Calculated properties

| formula | system | method | remark | transition-state Co–C bond length for the bond being broken [Å] | magnitude of the imaginary vibrational wavenumber at the saddle point, slab kept rigid [1/cm] | net adsorbate charge at the transition state from Bader analysis [e] | ZPE difference between transition state and initial state [eV] |
|---|---|---|---|---|---|---|---|
| Co(CH2CHCH)(CO)3* fragmentation step giving Co(CO)3* + CH2CHCH* on a CoAl(110) slab with an Al/Co mixed termination | - | rev-vdW-DF2 | the program warned about an electronic state | 2.69 | 30 | -1.98 | -0.01 |
| reaction Co(CH2CHCH2)* → Co* + CH2CHCH2* on Si-terminated CoSi2(111) precovered with 16.1 Si per nm² | in-plane cell area 1.12 nm² | rev-vdW-DF2 | - | 2.57 | 64 | -0.68 | -0.04 |
| Co(CH2CHCH2)(CO)3* fragmentation step giving Co(CO)3* + CH2CHCH2* on a CoSi(100) slab with an Co/Si mixed termination | - | rev-vdW-DF2 | - | 3.00 | 199 | -1.37 | -0.07 |
| Co(cyclo-CCHCHCHCH)(CO)2* → Co(CO)2* + cyclo-CCHCHCHCH* on Co(0001) | - | rev-vdW-DF2 | - | 2.75 | 38 | -1.53 | -0.05 |